Calculated properties

## wurtzite Zn0.67Mg0.33O doped with La (4.17% of cation sites), charge-compensated by cation vacancies (2.08% of cation sites), stress-free, one quasi-random Zn29Mg16La2O48 cell
HSE06 hybrid DFT results
remark: not checked against measurements
longitudinal sound speed along c at open circuit: 6.42 km/s

## wurtzite Zn0.67Mg0.33O doped with Si (2.08% of cation sites), charge-compensated by cation vacancies (2.08% of cation sites), stress-free, one quasi-random Zn30Mg16SiO48 cell
HSE06 hybrid DFT results
remark: not checked against measurements
longitudinal sound speed along c at open circuit: 6.72 km/s

## Mg/Sn co-substituted wurtzite GaN with cation-site fractions of 16.7% Mg and 16.7% Sn, stress-free, one quasi-random Ga32Mg8Sn8N48 cell
GGA-PBEsol results
remark: not checked against measurements
longitudinal sound speed along c at open circuit: 7.32 km/s

## Ca/Zr co-substituted wurtzite GaN with cation-site fractions of 16.7% Ca and 16.7% Zr, (0001) film at -2% biaxial strain, one quasi-random Ga32Ca8Zr8N48 cell
r2SCAN meta-GGA results
remark: not checked against measurements
longitudinal sound speed along c at open circuit: 6.96 km/s

## Na/Sc co-substituted wurtzite ZnO with cation-site fractions of 8.33% Na and 8.33% Sc, stress-free, one quasi-random Zn40Na4Sc4O48 cell
GGA-PBEsol results
remark: not checked against measurements
longitudinal sound speed along c at open circuit: 5.92 km/s

## wurtzite ZnO doped with Ce (2.08% of cation sites), charge-compensated by cation vacancies (2.08% of cation sites), stress-free, one quasi-random Zn46CeO48 cell
r2SCAN+rVV10 results
remark: not checked against measurements
longitudinal sound speed along c at open circuit: 6.34 km/s

## Li/Y co-substituted wurtzite ZnO with cation-site fractions of 8.33% Li and 8.33% Y, stress-free, one quasi-random Zn40Li4Y4O48 cell
r2SCAN meta-GGA results
remark: not checked against measurements
longitudinal sound speed along c at open circuit: 5.81 km/s

## wurtzite Zn0.67Mg0.33O doped with Ge (4.17% of cation sites), charge-compensated by cation vacancies (4.17% of cation sites), stress-free, one quasi-random Zn28Mg16Ge2O48 cell
GGA-PBEsol results
remark: not checked against measurements
longitudinal sound speed along c at open circuit: 6.17 km/s